Simulation summary

orthorhombic NbRe₂Rh₅ (Pmmn, No. 59), reaction: uptake_S; the RPA on a reaction (on r2SCAN's orbitals); energy released on reaction with solid S (RPA) 0.98 eV per S atom